DFT results

## monoclinic HfO2, La-W pair (La_Hf–W_Hf), charge -1, spin 1, about C1 symmetry, nucleus: W with 7 O at 1.97 to 2.21 Å, part of the defect and with the most spin
DFT-HSE06 results
remark: transition-metal guests' couplings missed their lab check; much of the isotropic part may be the PAW potential's error; the PAW potential made test molecules' isotropic parts too large; the orbital term is left out, and may be large; the isotropic part lacks core polarization; in a test radical the isotropic part was over 25% off the all-electron value
isotropic hyperfine parameter a for ¹⁸³W: -178 MHz

## ordered Hf0.5Zr0.5O2 (Pc, monoclinic), La-W pair (La_Zr–W_Hf), polar orthorhombic phase, Hf and Zr in alternate (001) planes, charge -3, spin 1, about C1 symmetry, nucleus: W with 6 O at 2.07 to 2.29 Å and 1 Zr at 2.85 Å, part of the defect and with the most spin
DD-PBE0 on HSE06 geometries results
remark: transition-metal guests' couplings missed their lab check; much of the isotropic part may be the PAW potential's error; the PAW potential made test molecules' isotropic parts too large; the orbital term is left out, and may be large; the isotropic part lacks core polarization
isotropic hyperfine parameter a for ¹⁸³W: -161 MHz